Within rev-vdW-DF2, the Bi_Mo defect in ordered W₀.₅Mo₀.₅Te₂ (space group No. 164) (dopant: Bi, 16.7%) is found to have a theoretical electronic gap between occupied and empty levels of 0.000 eV.
Within PBE+D3(BJ), Ga₃AlAs₂Sb₂ (space group No. 25) is found to have a theoretical electronic gap between occupied and empty levels of 0.000 eV.
Within B3LYP, Sb substituting for Zn in ZnCo2S4 (space group I41/amd) (1 in 4) (remark: doubtful: the step to a band edge, which was taken from another method's bands, may not hold here) is found to have a theoretical electronic gap between occupied and empty levels of 0.000 eV.
Within DFT (PBE), CdZn₄S₄Te (space group No. 8) is found to have a theoretical electronic gap between occupied and empty levels of 0.052 eV.
Within TPSS, a neutral S interstitial in Mg2Pb3SnS6 (space group P3m1) (36-atom cell) is found to have a theoretical electronic gap between occupied and empty levels of 0.034 eV.
A neutral Ge vacancy in zinc-blende SiGe (space group F-43m) (32-atom cell) was studied in GFN1-xTB (tight binding), where its theoretical electronic gap between occupied and empty levels equals 0.000 eV.
N substituting for O (3-fold site) in SnSiO4 (space group Cmmm) (1 in 16) was studied in DFT (PBE), where its theoretical electronic gap between occupied and empty levels equals 0.771 eV.
The Si_Al defect in In₂GaAlAs₄ (space group No. 82) (1 out of 4) was studied in DFT (PBEsol), where its theoretical electronic gap between occupied and empty levels equals 0.000 eV.